First-principles data

formula, case, functional, remark, result
a-Si3N4 surface bearing 4.3 NH2 groups and 4.3 NH groups per nm², "reaction NH2* + CF3C2H4SH → C3H4F3S* + NH3, 1.16 nm² supercell, gas pressure 10 Pa", transition-state theory on HSE06-D3(BJ)//r²SCAN+rVV10, not checked against measurements; its edge-sharing tetrahedra may be unusually reactive; one patch of a glass that a learned potential made; the slab has a lower form, k_B T² d ln k_des/dT for the gaseous product at 250 °C 0.44 eV; log10(k_des/s⁻¹) of the gaseous product at 250 °C 10.6
amorphous TiO2 with 4.1×10¹⁴ OH/cm², "reaction O-H* + Ru(EtCp)2 → O-Ru(EtCp)* + EtCpH (Ru(EtCp)2 = bis(ethylcyclopentadienyl)ruthenium) at a full inhibitor layer of aniline (bound by aniline + OH* → C6H6N* + H2O; 2.7 per nm²), less one molecule per cell,, 1.46 nm² supercell, gas pressure 10 Pa", transition-state theory on optB88-vdW//r²SCAN+rVV10, not checked against measurements; one patch of a glass that a learned potential made; the separated products may be too high; with estimated vibrations, k_B T² d ln k_des/dT for the gaseous product at 250 °C 1.07 eV; log10(k_des/s⁻¹) of the gaseous product at 250 °C 7.9
hydroxylated α-cristobalite SiO2(101) (4.9 single silanols/nm²), "reaction OH* + aniline → NHPh* + H2O, 1.63 nm² supercell, gas pressure 10 Pa", transition-state theory on rev-vdW-DF2//r²SCAN+rVV10, not checked against measurements, k_B T² d ln k_des/dT for the gaseous product at 250 °C 0.47 eV; log10(k_des/s⁻¹) of the gaseous product at 250 °C 11.6
"hydroxylated rutile SnO2(110), with 4.7 terminal OH and 4.7 bridging OH per nm²", "reaction O-H* + SiMe3(NMe2) → O-SiMe3* + HNMe2 (SiMe3(NMe2) = (dimethylamino)trimethylsilane), 1.29 nm² supercell, gas pressure 10 Pa", transition-state theory on r²SCAN+rVV10, "not checked against measurements; a lower, reacted state exists; sensitive to the slab's thickness", "k_B T² d ln k_des/dT for the gaseous product at 250 °C 0.40 eV; log₁₀ of the Arrhenius prefactor for desorption of the gaseous reaction product, in s⁻¹, at 250 °C 16.0; log10(k_des/s⁻¹) of the gaseous product at 250 °C 12.1"
"4H-SiC(0001), with one OH on each top Si atom", "reaction O-H* + MoOCl4 → O-MoOCl3* + HCl, 0.98 nm² cell, gas at 10 Pa", transition-state theory on HSE06-D3(BJ)//r²SCAN+rVV10, not checked against measurements; on the hexagonally stacked one of this polytype's two terraces, k_B T² d ln k_des/dT for the gaseous product at 250 °C 0.20 eV; log10(k_des/s⁻¹) of the gaseous product at 250 °C 12.8
amorphous HfO2 with 6.7×10¹⁴ OH/cm², "reaction C5H13O3Si* + H* → C5H14O3Si at a full inhibitor layer of trimethoxy(propyl)silane (bound by Si(nPr)(OMe)3 + H* → SiC5H13O2* + CH4O; 2.5 per nm²), 1.19 nm² surface unit cell", transition-state theory on ωB97M-V//r²SCAN+rVV10, r2SCAN+rVV10 missed its lab check on layers' densities and losses; one patch of a glass that a learned potential made, k_B T² d ln k_des/dT for the gaseous product at 250 °C 1.06 eV; log10(k_des/s⁻¹) of the gaseous product at 250 °C 9.7
bare Cu(111) surface, "reaction C5H9O2* + H2O → tBuCOOH + OH* at a full inhibitor layer of pivalic acid (bound by tBuCOOH → C5H9O2* + ½ H2; 3.4 per nm²), 1.48 nm² supercell, gas pressure 10 Pa", transition-state theory on r²SCAN+rVV10, this method missed its lab check on layers' densities and losses, "k_B T² d ln k_des/dT for the gaseous product at 250 °C 0.98 eV; log₁₀ of the Arrhenius prefactor for desorption of the gaseous reaction product, in s⁻¹, at 250 °C 17.8; log10(k_des/s⁻¹) of the gaseous product at 250 °C 8.4"
"native oxide of molybdenum, modeled as amorphous MoO3 with 4.1 OH per nm²", "reaction O-H* + Hf(NMe2)4 → O-Hf(NMe2)3* + HNMe2 (Hf(NMe2)4 = tetrakis(dimethylamido)hafnium) at a full inhibitor layer of aniline (bound by aniline + OH* → C6H6N* + H2O; 2.7 per nm²), less one molecule per cell,, 1.46 nm² supercell, gas pressure 10 Pa", transition-state theory on optB88-vdW//r²SCAN+rVV10, not checked against measurements; one patch of a glass that a learned potential made; with estimated vibrations, k_B T² d ln k_des/dT for the gaseous product at 250 °C 0.80 eV; log10(k_des/s⁻¹) of the gaseous product at 250 °C 11.0
bare Mo(110) surface, "reaction [O]* + Mo(CO)6 → [O]Mo(CO)5* + CO at a full inhibitor layer of pivalic acid (bound by tBuCOOH → C5H9O* + O* + ½ H2; 2.6 per nm²), 1.54 nm² supercell, gas pressure 10 Pa", transition-state theory on optB88-vdW//r²SCAN+rVV10, not checked against measurements; with estimated vibrations, k_B T² d ln k_des/dT for the gaseous product at 250 °C 1.35 eV; log10(k_des/s⁻¹) of the gaseous product at 250 °C 6.0
amorphous Al2O3 with 7.2 OH per nm², "reaction O-H* + SiH3Cl → O-SiH3* + HCl, 1.11 nm² cell, gas at 10 Pa", transition-state theory on HSE06-D3(BJ)//r²SCAN+rVV10, not checked against measurements; one patch of a glass that a learned potential made; other bonds change too; the slab has a lower form, k_B T² d ln k_des/dT for the gaseous product at 250 °C 0.18 eV; log10(k_des/s⁻¹) of the gaseous product at 250 °C 12.4
"hydroxylated monoclinic ZrO2(-111), with 4.5 bridging OH per nm²", "reaction [C4H11O3P]* + Ru(tmm)(CO)3 → [C4H11O3P]Ru(tmm)(CO)2* + CO (Ru(tmm)(CO)3 = tricarbonyl(trimethylenemethane)ruthenium) at a full inhibitor layer of butylphosphonic acid (bound by BuPO3H2 + OH* → PC4H10O3* + H2O; 4.5 per nm²), less one molecule per cell,, 1.33 nm² cell, gas at 10 Pa", transition-state theory on HSE06-D3(BJ)//r²SCAN+rVV10, not checked against measurements; the reference layer relaxed to a lower form; with estimated vibrations, k_B T² d ln k_des/dT for the gaseous product at 250 °C 0.24 eV; log10(k_des/s⁻¹) of the gaseous product at 250 °C 9.8
wurtzite CoO(0001) with 5.7 bridging OH per nm² (a model of cobalt's native oxide), "reaction OH* + aniline → NHPh* + H2O, 1.40 nm² cell, gas at 10 Pa", transition-state theory on HSE06-D3(BJ)//r²SCAN+rVV10, not checked against measurements, k_B T² d ln k_des/dT for the gaseous product at 250 °C 0.88 eV; log10(k_des/s⁻¹) of the gaseous product at 250 °C 8.0
Cu2O(100) with 5.6 bridging OH per 100 Å² (model for the native oxide on copper), "reaction OH* + aniline → NHPh* + H2O, 1.43 nm² supercell, gas pressure 10 Pa", transition-state theory on r²SCAN+rVV10, not checked against measurements, "k_B T² d ln k_des/dT for the gaseous product at 250 °C 0.50 eV; log₁₀ of the Arrhenius prefactor for desorption of the gaseous reaction product, in s⁻¹, at 250 °C 15.5; log10(k_des/s⁻¹) of the gaseous product at 250 °C 10.7"
bare W(110) surface, "reaction C5H13O2Si* + H2 → C5H14O2Si + H* at a full inhibitor layer of trimethoxy(propyl)silane (bound by Si(nPr)(OMe)3 → SiC5H13O2* + CH2O* + ½ H2; 2.0 per nm²), 1.48 nm² supercell, gas pressure 10 Pa", transition-state theory on rev-vdW-DF2//r²SCAN+rVV10, r2SCAN+rVV10 missed its lab check on layers' densities and losses; the reference surface relaxed to a lower form, k_B T² d ln k_des/dT for the gaseous product at 250 °C 1.24 eV; log10(k_des/s⁻¹) of the gaseous product at 250 °C 9.6
amorphous Ta2O5 with 4.7 OH per nm², "reaction OH* + BuPO3H2 → O2P(OH)Bu* + H2O (BuPO3H2 = butylphosphonic acid), 1.27 nm² cell, gas at 10 Pa", transition-state theory on r²SCAN+rVV10, not checked against measurements; one patch of a glass that a learned potential made; the slab has a lower form; with estimated vibrations, "k_B T² d ln k_des/dT for the gaseous product at 250 °C 1.26 eV; log₁₀ of the Arrhenius prefactor for desorption of the gaseous reaction product, in s⁻¹, at 250 °C 16.2; log10(k_des/s⁻¹) of the gaseous product at 250 °C 4.1"
"amorphous Si2N2O with 1.7 NH2, 3.4 OH and 3.4 NH per nm²", "reaction O-H* + MoCl5 → O-MoCl4* + HCl at a full inhibitor layer of (dimethylamino)trimethylsilane (bound by SiMe3(NMe2) + H* → SiC3H9* + C2H7N; 2.5 per nm²), less one molecule per cell,, 1.18 nm² cell, gas at 10 Pa", transition-state theory on rev-vdW-DF2//r²SCAN+rVV10, not checked against measurements; its edge-sharing tetrahedra may be unusually reactive; one patch of a glass that a learned potential made; the slab has a lower form; with estimated vibrations, k_B T² d ln k_des/dT for the gaseous product at 400 °C 0.26 eV; log10(k_des/s⁻¹) of the gaseous product at 400 °C 10.8
amorphous InGaZnO4 with 6.9×10¹⁴ OH/cm², "reaction [C4H9S]* + HfCl4 → Cl* + [C4H9S]HfCl3 at a full inhibitor layer of butanethiol (bound by BuSH + OH* → C4H9S* + H2O; 5.2 per nm²), 1.16 nm² supercell, gas pressure 10 Pa", transition-state theory on rev-vdW-DF2//r²SCAN+rVV10, not checked against measurements; in the adsorbed product the ligand only bridges to the surface; one patch of a glass that a learned potential made; the separated products may be too high; the slab has a lower form; with estimated vibrations, k_B T² d ln k_des/dT for the gaseous product at 250 °C 1.12 eV; log10(k_des/s⁻¹) of the gaseous product at 250 °C 10.7
AlN(0001) with 3/4 ML NH2 and 1/4 ML NH3 on the top-layer Al atoms, "reaction N-H* + MoOCl4 → N-MoOCl3* + HCl, 1.00 nm² supercell, gas pressure 10 Pa", transition-state theory on HSE06-D3(BJ)//r²SCAN+rVV10, not checked against measurements; other bonds change too; the adsorbed by-product has given its proton to another atom; the polar slab has an unscreened field, k_B T² d ln k_des/dT for the gaseous product at 250 °C 0.45 eV; log10(k_des/s⁻¹) of the gaseous product at 250 °C 12.1